Calculated properties

Calculations on InGa2Al3Sb6 (space group P31m) (uniaxial ε_[0001] = -3.6%, ε⊥ = 0) with DFT (PBE) yield an energy relative to the unstrained cell of 13.74 meV/atom and a uniaxial stress, positive in tension of -3.845 GPa.
Calculations on a free-standing 2D crystal of GeSb2Se4 (biaxial in-plane strain ε = -2%) with DFT-LDA yield an energy relative to the unstrained cell of 6.345 meV/atom and a mean in-plane stress, positive in tension of -2.813 N/m.
Calculations on β-K2CO3 (uniaxial ε_[010] = +1.5%, ε⊥ = 0) with SevenNet-0 (machine-learned potential) yield an energy relative to the unstrained cell of 0.783 meV/atom and a uniaxial stress, positive in tension of 0.993 GPa.
With MACE-MPA-0 (machine-learned potential), we obtain for LaScTa2O8 (space group Cm) (uniaxial [100] strain of -2%) an energy relative to the unstrained cell of 1.859 meV/atom and a uniaxial stress, positive in tension of -2.161 GPa.